First-principles data

Calculations on orthorhombic KAuTe [Cmcm] (temperature: 600, doping: 20) with a constant relaxation time in r²SCAN with spin-orbit coupling yield a constant-relaxation-time thermoelectric power for 10²⁰ electrons/cm³ at 600 K of -145 μV K⁻¹ and a p-type Seebeck coefficient S (CRTA, p = 10²⁰ cm⁻³, T = 600 K) of 172 μV K⁻¹.
With a constant relaxation time in r²SCAN with spin-orbit coupling, we obtain for CaNd3ON3 [P4/mmm] (temperature: 600, doping: 20) a constant-relaxation-time thermoelectric power for 10²⁰ electrons/cm³ at 600 K of -99 μV K⁻¹ and a p-type Seebeck coefficient S (CRTA, p = 10²⁰ cm⁻³, T = 600 K) of 238 μV K⁻¹.